With r2SCAN-D4//ωB97X-D3(BJ), we obtain for the gas-phase dissociative electron attachment e⁻ + HOBr → OH + Br⁻ (remark: not checked against measurements) a thermochemical threshold energy at 0 K of -1.28 eV.
With r2SCAN-D4//ωB97X-D3(BJ), we obtain for the gas-phase dissociative electron attachment e⁻ + ZnCl(dmae) → Zn(dmae) + Cl⁻ (dmae: 2-dimethylaminoethoxo) (remark: not checked against measurements) a thermochemical threshold energy at 0 K of 1.09 eV.
With CCSD(T)//ωB97X-D3(BJ), we obtain for the gas-phase dissociative electron attachment e⁻ + ZnMe(NHMe) → ZnMe⁻ + NHMe (remark: not checked against measurements) a thermochemical threshold energy at 0 K of 2.57 eV.
Calculations on the gas-phase dissociative ionization e⁻ + BCl2(NHtBu) → BCl2⁺ + NHtBu + 2 e⁻ with PBE0-D3(BJ)//ωB97X-D3(BJ) (remark: not checked against measurements) yield a thermochemical threshold energy at 0 K of 12.85 eV.